DFT results

| Crystal | System | Theory | Remark | Core-level In 3d binding-energy shift (relative to its element's mean in the defect-free film) [eV] |
|---|---|---|---|---|
| amorphous InGaZnO4 | In atom (with a share of the trapped electrons; neighbours O at 2.11, 2.27, 2.32, 2.40 and 2.44 Å; nearest metal Ga at 2.65 Å; 2.29 Å from the defect) at an O vacancy holding one H (charge -1; as H on metal; the missing O was bonded to 3 In and 1 Ga; nearest metals Ga at 2.0 Å, Ga at 2.2 Å, In at 2.3 Å, In at 2.3 Å and In at 2.9 Å) | HSE06 ΔSCF on r²SCAN geometries | not checked against measurements; a learned potential made the glass; metals trap two of the electrons, and in HSE06 such forms are almost never as stable as charge +1; includes a lasting rearrangement of the glass; without the cell's charged background, about 0.2 eV higher per unit of positive charge | -0.32 |